Within transition-state theory on optB88-vdW//r²SCAN+rVV10, methanethiol adsorbed on clean (111) facet of Cu (0.88 nm² cell) (remark: not checked against measurements) is found to have an activation energy of non-dissociative desorption at 250 °C (Arrhenius) of 0.61 eV, a log10 of the rate coefficient for molecular desorption in s⁻¹ at 150 °C of 8.7, a log10 of the rate coefficient for molecular desorption in s⁻¹ at 250 °C of 10.1, a log10 of the rate coefficient for molecular desorption in s⁻¹ at 350 °C of 11.0 and a log10 of the rate coefficient for molecular desorption in s⁻¹ at 450 °C of 11.7. Bis(tert-butylimido)bis(dimethylamido)molybdenum adsorbed on a full inhibitor layer of bis(dimethylamino)dimethylsilane (bound by SiMe2(NMe2)2 → SiC4H12N* + C2H6N*; 1.3 per nm²), less one molecule per cell, on clean (110) facet of W (1.48 nm² cell) was studied in transition-state theory on r²SCAN+rVV10 (remark: not checked against measurements; with estimated vibrations), where its activation energy of non-dissociative desorption at 250 °C (Arrhenius) equals 1.01 eV, its log10(ν_des / s⁻¹) for desorption of the intact molecule at 250 °C equals 19.7, its log10 of the rate coefficient for molecular desorption in s⁻¹ at 150 °C equals 7.6, its log10 of the rate coefficient for molecular desorption in s⁻¹ at 250 °C equals 10.0 and its log10 of the rate coefficient for molecular desorption in s⁻¹ at 350 °C equals 11.5. Within transition-state theory on optB88-vdW//r²SCAN+rVV10, MoCl5 adsorbed on a full inhibitor layer of thiophene (bound by thiophene → C4H4S*; 2.6 per nm²), less one molecule per cell, on bare Mo(110) (1.54 nm² cell) (remark: not checked against measurements; with estimated vibrations) is found to have an activation energy of non-dissociative desorption at 400 °C (Arrhenius) of 3.54 eV, a log10 of the rate coefficient for molecular desorption in s⁻¹ at 250 °C of -16.1, a log10 of the rate coefficient for molecular desorption in s⁻¹ at 400 °C of -8.4 and a log10 of the rate coefficient for molecular desorption in s⁻¹ at 550 °C of -3.6. Within transition-state theory on r²SCAN+rVV10, (dimethylamino)trimethylsilane adsorbed on TiN(111) covered by a complete O layer continuing the N sublattice, with H on one third of the O atoms (0.93 nm² cell) (remark: not checked against measurements) is found to have an activation energy of non-dissociative desorption at 250 °C (Arrhenius) of 1.14 eV, a log10(ν_des / s⁻¹) for desorption of the intact molecule at 250 °C of 18.3, a log10 of the rate coefficient for molecular desorption in s⁻¹ at 150 °C of 4.7, a log10 of the rate coefficient for molecular desorption in s⁻¹ at 250 °C of 7.3, a log10 of the rate coefficient for molecular desorption in s⁻¹ at 350 °C of 9.1 and a log10 of the rate coefficient for molecular desorption in s⁻¹ at 450 °C of 10.3. Within transition-state theory on optB88-vdW//r²SCAN+rVV10, W(CO)6 adsorbed on a full inhibitor layer of aniline (bound by aniline + OH* → C6H6N* + H2O; 4.5 per nm²), less one molecule per cell, on a-Al2O3 with a surface OH coverage of 7.2 per nm² (1.11 nm² cell) (remark: not checked against measurements; one patch of a glass that a learned potential made; the slab has a lower form; with estimated vibrations) is found to have an activation energy of non-dissociative desorption at 250 °C (Arrhenius) of 0.52 eV, a log10 of the rate coefficient for molecular desorption in s⁻¹ at 150 °C of 10.4, a log10 of the rate coefficient for molecular desorption in s⁻¹ at 250 °C of 11.6 and a log10 of the rate coefficient for molecular desorption in s⁻¹ at 350 °C of 12.4. Trichloro(propyl)silane adsorbed on a-SiO2 with a surface OH coverage of 4.1 per nm² (1.45 nm² cell) was studied in transition-state theory on rev-vdW-DF2//r²SCAN+rVV10 (remark: not checked against measurements; one patch of a glass that a learned potential made; the slab has a lower form), where its activation energy of non-dissociative desorption at 250 °C (Arrhenius) equals 0.67 eV, its log10 of the rate coefficient for molecular desorption in s⁻¹ at 150 °C equals 9.7, its log10 of the rate coefficient for molecular desorption in s⁻¹ at 250 °C equals 11.2, its log10 of the rate coefficient for molecular desorption in s⁻¹ at 350 °C equals 12.2 and its log10 of the rate coefficient for molecular desorption in s⁻¹ at 450 °C equals 12.9. (cyclopentadienyl)tris(dimethylamido)hafnium adsorbed on a full inhibitor layer of butanal (bound by butanal → C4H7O* + ½ H2; 3.8 per nm²) on clean (0001) facet of Ru (1.57 nm² cell) was studied in transition-state theory on r²SCAN+rVV10 (remark: not checked against measurements; with estimated vibrations), where its activation energy of non-dissociative desorption at 250 °C (Arrhenius) equals 0.66 eV, its log10(ν_des / s⁻¹) for desorption of the intact molecule at 250 °C equals 19.1, its log10 of the rate coefficient for molecular desorption in s⁻¹ at 150 °C equals 11.3 and its log10 of the rate coefficient for molecular desorption in s⁻¹ at 250 °C equals 12.8. Tetrakis(dimethylamido)molybdenum adsorbed on a full inhibitor layer of acetylacetone (enol) (bound by Hacac + NH2* → C5H7O2* + NH3; 3.4 per nm²) on amorphous Si3N4 with 4.3 NH2 and 4.3 NH per nm² (1.16 nm² cell) was studied in transition-state theory on rev-vdW-DF2//r²SCAN+rVV10 (remark: not checked against measurements; one patch of a glass that a learned potential made; the slab has a lower form; with estimated vibrations), where its activation energy of non-dissociative desorption at 250 °C (Arrhenius) equals 0.84 eV, its log10 of the rate coefficient for molecular desorption in s⁻¹ at 150 °C equals 9.7, its log10 of the rate coefficient for molecular desorption in s⁻¹ at 250 °C equals 11.7 and its log10 of the rate coefficient for molecular desorption in s⁻¹ at 350 °C equals 12.9. Dichlorobis(cyclopentadienyl)hafnium adsorbed on a full inhibitor layer of acetic acid (bound by AcOH + OH* → C2H3O2* + H2O; 6.7 per nm²) on amorphous HfO2 with 6.7 OH per nm² (1.19 nm² cell) was studied in transition-state theory on HSE06-D3(BJ)//r²SCAN+rVV10 (remark: not checked against measurements; one patch of a glass that a learned potential made; with estimated vibrations), where its activation energy of non-dissociative desorption at 250 °C (Arrhenius) equals 0.87 eV, its log10 of the rate coefficient for molecular desorption in s⁻¹ at 150 °C equals 7.3, its log10 of the rate coefficient for molecular desorption in s⁻¹ at 250 °C equals 9.3 and its log10 of the rate coefficient for molecular desorption in s⁻¹ at 350 °C equals 10.6. Tetrakis(tert-butoxo)hafnium adsorbed on amorphous Ta2O5 with 4.7 OH per nm² (1.27 nm² cell) was studied in transition-state theory on ωB97M-V//r²SCAN+rVV10 (remark: not checked against measurements; crowded by its periodic images; one patch of a glass that a learned potential made; the slab has a lower form), where its activation energy of non-dissociative desorption at 250 °C (Arrhenius) equals 2.46 eV, its log10 of the rate coefficient for molecular desorption in s⁻¹ at 150 °C equals -7.4, its log10 of the rate coefficient for molecular desorption in s⁻¹ at 250 °C equals -1.7, its log10 of the rate coefficient for molecular desorption in s⁻¹ at 350 °C equals 2.1 and its log10 of the rate coefficient for molecular desorption in s⁻¹ at 450 °C equals 4.8. Methoxo(methyl)bis(methylcyclopentadienyl)hafnium adsorbed on amorphous WO3 with 4.1 OH/nm² (model of the native oxide on W) (1.46 nm² cell) was studied in transition-state theory on r²SCAN+rVV10 (remark: not checked against measurements; one patch of a glass that a learned potential made), where its activation energy of non-dissociative desorption at 250 °C (Arrhenius) equals 1.27 eV, its log10(ν_des / s⁻¹) for desorption of the intact molecule at 250 °C equals 21.2, its log10 of the rate coefficient for molecular desorption in s⁻¹ at 150 °C equals 6.1, its log10 of the rate coefficient for molecular desorption in s⁻¹ at 250 °C equals 9.0, its log10 of the rate coefficient for molecular desorption in s⁻¹ at 350 °C equals 10.9 and its log10 of the rate coefficient for molecular desorption in s⁻¹ at 450 °C equals 12.3. Tetrakis(dimethylamido)hafnium adsorbed on a full inhibitor layer of aniline (bound by aniline + OH* → C6H6N* + H2O; 2.3 per nm²), less one molecule per cell, on hydroxylated ZrO2(-111) in the monoclinic phase, with 4.5 bridging OH/nm² (1.33 nm² cell) was studied in transition-state theory on r²SCAN+rVV10 (remark: not checked against measurements; with estimated vibrations), where its activation energy of non-dissociative desorption at 250 °C (Arrhenius) equals 1.04 eV, its log10(ν_des / s⁻¹) for desorption of the intact molecule at 250 °C equals 19.1, its log10 of the rate coefficient for molecular desorption in s⁻¹ at 150 °C equals 6.6, its log10 of the rate coefficient for molecular desorption in s⁻¹ at 250 °C equals 9.0 and its log10 of the rate coefficient for molecular desorption in s⁻¹ at 350 °C equals 10.6. Within transition-state theory on rev-vdW-DF2//r²SCAN+rVV10, tricarbonyl(cycloheptatriene)molybdenum adsorbed on AlN(0001) with 75% of the surface Al atoms bearing NH2 and 25% bearing NH3 (1.00 nm² cell) (remark: not checked against measurements; the polar slab has an unscreened field) is found to have an activation energy of non-dissociative desorption at 250 °C (Arrhenius) of 0.49 eV, a log10 of the rate coefficient for molecular desorption in s⁻¹ at 150 °C of 11.8 and a log10 of the rate coefficient for molecular desorption in s⁻¹ at 250 °C of 13.0. Within transition-state theory on optB88-vdW//r²SCAN+rVV10, MoCl5 adsorbed on a full inhibitor layer of bis(dimethylamino)dimethylsilane (bound by SiMe2(NMe2)2 + H* → SiC4H12N* + C2H7N; 1.4 per nm²) on Cu2O(100) with 5.6×10¹⁴ cm⁻² bridging OH (copper native oxide model) (1.43 nm² cell) (remark: not checked against measurements; with estimated vibrations) is found to have an activation energy of non-dissociative desorption at 400 °C (Arrhenius) of 1.78 eV, a log10 of the rate coefficient for molecular desorption in s⁻¹ at 250 °C of -0.3, a log10 of the rate coefficient for molecular desorption in s⁻¹ at 400 °C of 3.6 and a log10 of the rate coefficient for molecular desorption in s⁻¹ at 550 °C of 6.0. HfCl4 adsorbed on a full inhibitor layer of butanethiol (bound by BuSH + OH* → C4H9S* + H2O; 5.7 per nm²), less one molecule per cell, on wurtzite CoO(0001) with 5.7 bridging OH per nm² (a model of native cobalt oxide) (1.40 nm² cell) was studied in transition-state theory on optB88-vdW//r²SCAN+rVV10 (remark: not checked against measurements; this method nearly closes the oxide's gap; with estimated vibrations), where its activation energy of non-dissociative desorption at 250 °C (Arrhenius) equals 0.79 eV, its log10 of the rate coefficient for molecular desorption in s⁻¹ at 150 °C equals 7.4, its log10 of the rate coefficient for molecular desorption in s⁻¹ at 250 °C equals 9.2 and its log10 of the rate coefficient for molecular desorption in s⁻¹ at 350 °C equals 10.4. GeH4 adsorbed on amorphous Si2N2O functionalized with NH2 at 1.7/nm², OH at 3.4/nm² and NH at 3.4/nm² (1.18 nm² cell) was studied in transition-state theory on rev-vdW-DF2//r²SCAN+rVV10 (remark: not checked against measurements; one patch of a glass that a learned potential made; the slab has a lower form), where its activation energy of non-dissociative desorption at 250 °C (Arrhenius) equals 0.13 eV, its log10 of the rate coefficient for molecular desorption in s⁻¹ at 150 °C equals 12.7 and its log10 of the rate coefficient for molecular desorption in s⁻¹ at 250 °C equals 13.0.